Crystal & Symmetry & Theory & Remark & Energy of mixing from KLaTi2O6 and NaLaTi2O6 in the Amm2 structure [meV/atom] \\
\hline
KNaLa$_{2}$Ti$_{4}$O$_{12}$ & Imm2 & RPBE & doubtful: it includes the strain energy of another functional's geometry & 1.276 \\